compound  symmetry  system  method  remark  result
Ge$_2$W(103) slab  #139  -  r2SCAN  -  surface energy γ 1.77 J/m²
BC$_4$PSi$_4$(11$\bar{2}$0) slab  #160  -  r2SCAN  -  surface energy γ 2.74 J/m²
S$_6$ScTi$_3$  #2  -  r2SCAN  -  formation energy -1.75 eV atom⁻¹
O$_8$TeZr$_3$  #4  -  r2SCAN  -  density ρ 5.89 g/cc; atomization energy per atom 6.53 eV atom⁻¹
Al$_2$MgO$_4$  #91  Ag$_{i}$  r2SCAN, against HSE06's band edges  -  donor energy level below the bottom of the conduction band 0.81 eV; defect acceptor level above the valence band edge 6.25 eV; deepest defect transition level, from the nearer of the VBM and CBM 1.80 eV
AlN$_2$Tc  #5  -  r2SCAN  -  atomic volume 11.2 Å³/atom
HfAu8  P-31m  (10-13) surface  r2SCAN  perhaps lowered by a distortion  surface energy γ 0.93 J/m²
CoGe$_2$Tc$_5$(001) slab  #38  slab: large  r2SCAN  -  E$_{ads}$(N) from r2SCAN -1.45 eV; E$_{ads}$(O) from r2SCAN -0.98 eV; r2SCAN-calculated ΔΔE_ads(N − O) -0.47 eV
GeNi$_2$Te  #156  -  r2SCAN  -  G-modulus 25 GPa; modulus of elasticity in tension 64 GPa
CaSn2Te3  P-3m1  neutral Ca vacancy, Ca-rich  r2SCAN  -  formation energy 3.26 eV
CdO$_3$Zn$_2$  #36  -  r2SCAN  -  density ρ 6.14 g/cc; energy relative to the most stable decomposition products 24 meV/atom; atomization energy per atom 3.55 eV atom⁻¹
Rb3Ba2La3Pt4Zn4C12  P-3m1  -  r2SCAN+rVV10  -  atomic volume 21.1 Å³/atom
Cl$_4$Zr  #18  -  r2SCAN+rVV10  -  K$_0$ 20 GPa
MgCd2MnTe4  I-4  (110) surface  r2SCAN  -  surface energy γ 0.33 J/m²
CuLa$_3$Ru$_2$  #62  -  r2SCAN  -  atomic volume 23.1 Å³/atom
BrFeN$_{70}$W$_4$  #1  -  HSE06  -  computed E$_{gap}$ 1.77 eV